DFT results

crystal & space group & theory & result \\
\hline
Ta$_{5}$GaGe$_{2}$ & No. 140 & r2SCAN & Ga-site V$_{zz}$ 4.33 ×10²¹ V/m²; EFG asymmetry parameter η at the Ga site 0.00; absolute value of eQV_zz/h at the gallium nucleus 17.9 MHz; maximum gallium nuclear quadrupole resonance (NQR) frequency 8.95 MHz; Ge-site V$_{zz}$ 9.08 ×10²¹ V/m²; EFG asymmetry parameter η at the Ge site 0.37 \\
RaEuHfSnO$_{6}$ & No. 216 & HSE06 & computed minimum vertical gap between the valence and conduction bands 3.13 eV; computed E$_{gap}$ with SO coupling 2.85 eV \\
ZnNiOS & No. 186 & r2SCAN shifted to the HSE06 gap & ordinary refractive index at 589 nm 2.82; refractive index n in the crystallographic c direction at λ = 589 nm 2.69 \\
Cr$_{3}$Se$_{2}$S$_{2}$ & No. 12 & r2SCAN & local magnetic moment on Se -0.12 Bohr magnetons; local magnetic moment on S -0.10 Bohr magnetons \\
CsRbSrI$_{4}$ & No. 107 & r2SCAN+rVV10 & average Bader volume of Cs 44.3 Å3; average Bader volume of Rb 34.3 Å3; average Bader volume of Sr 19.1 Å3; average Bader volume of I 60.8 Å3 \\
Ti$_{3}$WC$_{4}$ & No. 139 & r2SCAN & cell volume per atom 10.1 Å³/atom \\
V$_{2}$Ir$_{2}$Pd & No. 127 & r2SCAN & real part ε$_{1}$ of the complex permittivity for 633 nm light 8.6; imaginary part of the dielectric constant at a wavelength of 633 nm 34 \\
K$_{3}$InSe$_{3}$ & No. 12 & r2SCAN+rVV10 & electron density-of-states effective mass 0.31 m₀; 300 K effective density of conduction-band states N$_{C}$ 4.3e+18 cm⁻³; splitting between the lowest and second-lowest conduction bands 1.04 eV; effective mass of holes 3.0 m₀; hole DOS effective mass 2.6 m₀; valence-band effective DOS at 300 K 1.1e+20 cm⁻³ \\